Compound & System & Functional & Remark & Result \\
\hline
the aqueous cleavage of the Si-O bond of Si(CH3)(OH)2-OSi(OH)3 (a cluster model of a low-k organosilicate) by acid hydrolysis with H3O⁺ & 3 further explicit waters, etchant at 1 mol/L, associative path & ωB97M-V/SMD//B3LYP-D4 & this method missed its lab check; probably too high, as the hydronium must stay beside the bond & Eel(reactant complex) − Eel(separated reactants) -56.1 kJ/mol; ΔE_elec of TS1 (Si–O formation, H transfer) vs. separated reactants 22.3 kJ/mol; Eel(adduct intermediate) − Eel(separated reactants) 17.8 kJ/mol; electronic energy of the second transition state (Si–O bond breaking with hydrogen transfer) with respect to the isolated reactants 23.6 kJ/mol; electronic energy ΔE of the product complex referenced to the free reactants -31.3 kJ/mol \\
wet-etch step in which aqueous HF2⁻ breaks the Si-N bond of the SiCN cluster model Si(NH2)3-NHCH3 & 3 added explicit waters, c(etchant) = 1 mol/L, along the associative path & ωB97M-V/SMD//B3LYP-D4 & this method missed its lab check & Eel(reactant complex) − Eel(separated reactants) -65.8 kJ/mol; electronic energy of TS1 (Si–F bond formation) relative to the isolated reactants -52.6 kJ/mol; Eel(adduct intermediate) − Eel(separated reactants) -113.1 kJ/mol; electronic energy of TS2 (Si-N bond cleavage) relative to the separated reactants -81.0 kJ/mol; electronic energy ΔE of the product complex referenced to the free reactants -127.9 kJ/mol \\
the aqueous cleavage of the Ga-P bond of Ga(OH)2(H2O)-PH2 (a cluster model of GaP) by acetic acid & 3 further explicit waters, etchant at 1 mol/L, a path on which the metal first binds the new group & ωB97M-V/SMD//B3LYP-D4 & this method missed its lab check; includes the metal's uptake of water; the metal may hold too few waters & Eel(reactant complex) − Eel(separated reactants) -69.8 kJ/mol; electronic energy of TS1 (Ga–O bond formation) relative to the isolated reactants -43.6 kJ/mol; electronic energy of the first intermediate (bond intact, new non-water ligand on the metal) relative to the separated reactants -85.8 kJ/mol; electronic energy of the hydrogen-transfer transition state (TS2) referenced to the infinitely separated reactants -4.0 kJ/mol; electronic energy ΔE of intermediate 2 measured from the isolated reactants, with the bond retained and a new non-aqua ligand on the metal -57.8 kJ/mol; E_elec(TS3, Ga–P cleavage) − ΣE_elec(isolated reactants) -59.2 kJ/mol \\
H3O⁺-assisted cleavage of the Si–N bond of SiF3-NHSiH3 (a Si3N4 model cluster) by HF in water & with 3 extra water molecules treated explicitly, 1 mol L⁻¹ preassembled etchant, via an associative pathway & ωB97M-V/SMD//B3LYP-D4 & this method missed its lab check & Eel(reactant complex) − Eel(separated reactants) -27.0 kJ/mol; electronic energy ΔE of the first intermediate (an adduct) with the separated reactants as zero -60.8 kJ/mol; electronic energy of the hydrogen-transfer transition state (TS2) referenced to the infinitely separated reactants -57.8 kJ/mol; ΔEel(separated reactants → adduct IM2) -94.6 kJ/mol \\
the aqueous cleavage of the Ge-Ge bond of GeH3-GeH3 (a cluster model of germanium) by HF & 3 further explicit waters, etchant at 1 mol/L, direct path with no adduct & ωB97M-V/SMD//B3LYP-D4 & this method missed its lab check & Eel(reactant complex) − Eel(separated reactants) -18.6 kJ/mol; electronic energy of the transition state relative to the separated reactants (Ge-F forms, Ge-Ge breaks and 4 H transfers) 123.8 kJ/mol \\
the aqueous cleavage of the Si-O bond of Si(NHSiH3)2(OH)-OSiH3 (a cluster model of silicon oxynitride) by acid hydrolysis with H3O⁺ & 3 further explicit waters, etchant at 1 mol/L, associative path & ωB97M-V/SMD//B3LYP-D4 & this method missed its lab check & Eel(reactant complex) − Eel(separated reactants) -40.9 kJ/mol; electronic energy of TS1 (Si–O bond formation) relative to the isolated reactants -34.0 kJ/mol; electronic energy ΔE of the first intermediate (an adduct) with the separated reactants as zero -52.0 kJ/mol; electronic energy of TS2 (3 H transfers) relative to the separated reactants -21.5 kJ/mol; ΔEel(separated reactants → adduct IM2) -84.7 kJ/mol; electronic energy at the third saddle point (forming Si···O bond) with the separated reactants taken as zero -44.6 kJ/mol \\
the aqueous cleavage of the Si-O bond of SiF2-O in the ring SiF2O(SiH2O) (a cluster model of strained SiO2) by HF2⁻ & 3 further explicit waters, etchant at 1 mol/L, associative path & ωB97M-V/SMD//B3LYP-D4 & this method missed its lab check & Eel(reactant complex) − Eel(separated reactants) -24.4 kJ/mol; electronic energy ΔE of the first intermediate (an adduct) with the separated reactants as zero -87.4 kJ/mol; electronic energy of TS2 (2 H transfers) relative to the separated reactants -82.9 kJ/mol; ΔEel(separated reactants → adduct IM2) -108.9 kJ/mol; electronic energy of the third transition state relative to the separated reactants (Si-F forms, Si-O breaks and 4 H transfers) -75.3 kJ/mol; electronic energy ΔE of the product complex referenced to the free reactants -215.9 kJ/mol \\
splitting of the silicon model compound Si(SiH3)2(OH)-SiH3 at the Si-Si bond by HF in water & 4 added explicit waters, c(etchant) = 1 mol/L, along the associative path & ωB97M-V/SMD//B3LYP-D4 & this method missed its lab check & Eel(reactant complex) − Eel(separated reactants) -36.1 kJ/mol; electronic energy of TS1 (Si–F bond formation) relative to the isolated reactants 1.1 kJ/mol; electronic energy ΔE of the first intermediate (an adduct) with the separated reactants as zero -7.7 kJ/mol; Eel(TS2, Si–Si breaking) − Eel(separated reactants) 23.6 kJ/mol; E_elec rel. to isolated reactants (2nd intermediate, bond broken, new group on centre) 27.4 kJ/mol; relative electronic energy of TS3 (H transfer, separated reactants set to zero) 36.3 kJ/mol \\
H3O⁺-assisted cleavage of the Si–N bond of Si(NH2)3-NH2 (a Si3N4 model cluster) by HF in water & with 3 extra water molecules treated explicitly, 1 mol L⁻¹ preassembled etchant, via an associative pathway & ωB97M-V/SMD//B3LYP-D4 & this method missed its lab check & Eel(reactant complex) − Eel(separated reactants) -116.0 kJ/mol; electronic energy of TS1 (Si–O bond formation) relative to the isolated reactants -101.0 kJ/mol; electronic energy ΔE of the first intermediate (an adduct) with the separated reactants as zero -159.8 kJ/mol; electronic energy of the hydrogen-transfer transition state (TS2) referenced to the infinitely separated reactants -140.9 kJ/mol; ΔEel(separated reactants → adduct IM2) -182.7 kJ/mol; TS3 electronic energy relative to the sum of the isolated reactant energies (2-fold H transfer) -162.9 kJ/mol \\
cleavage of the Si–O bond in the Sn silicate model cluster Si(OH)3-OSn(OH)3 by aqueous HF2⁻ & 3 added explicit waters, c(etchant) = 1 mol/L, along the associative path & ωB97M-V/SMD//B3LYP-D4 & this method missed its lab check; includes the metal's uptake of water; the metal may hold too few waters; forms with a further bridge, which can be much lower, were left out & Eel(reactant complex) − Eel(separated reactants) -140.8 kJ/mol; electronic energy of TS1 (Si–F bond formation) relative to the isolated reactants -95.2 kJ/mol; electronic energy ΔE of the first intermediate (an adduct) with the separated reactants as zero -109.9 kJ/mol; electronic energy of the hydrogen-transfer transition state (TS2) referenced to the infinitely separated reactants -106.7 kJ/mol; ΔEel(separated reactants → adduct IM2) -110.7 kJ/mol; TS3 electronic energy relative to the sum of the isolated reactant energies (3-fold H transfer) -79.3 kJ/mol \\
the aqueous cleavage of the Si-N bond of Si(NHSiH3)(OH)2-NHSiH3 (a cluster model of silicon nitride) by HF with H3O⁺ & 3 further explicit waters, etchant at 1 mol/L, its parts already together, associative path & ωB97M-V/SMD//B3LYP-D4 & this method missed its lab check & Eel(reactant complex) − Eel(separated reactants) -61.6 kJ/mol; electronic energy of TS1 (Si–F bond formation) relative to the isolated reactants -46.1 kJ/mol; electronic energy ΔE of the first intermediate (an adduct) with the separated reactants as zero -106.4 kJ/mol; electronic energy of the hydrogen-transfer transition state (TS2) referenced to the infinitely separated reactants -81.6 kJ/mol; ΔEel(separated reactants → adduct IM2) -132.9 kJ/mol; electronic energy ΔE of the product complex referenced to the free reactants -141.9 kJ/mol \\
attack of HF(aq) that breaks the Si–N bond of Si(NHSiH3)2(OH)-NHSiH3 (a cluster representing silicon nitride) & 3 added explicit waters, c(etchant) = 1 mol/L, along the associative path & ωB97M-V/SMD//B3LYP-D4 & this method missed its lab check & Eel(reactant complex) − Eel(separated reactants) -28.8 kJ/mol; electronic energy of TS1 (Si–F bond formation) relative to the isolated reactants -20.5 kJ/mol; electronic energy ΔE of the first intermediate (an adduct) with the separated reactants as zero -82.2 kJ/mol; ΔEel(separated reactants → adduct IM2) -80.3 kJ/mol; electronic energy of TS2 (Si-N bond cleavage) relative to the separated reactants -61.5 kJ/mol; electronic energy ΔE of the product complex referenced to the free reactants -79.9 kJ/mol \\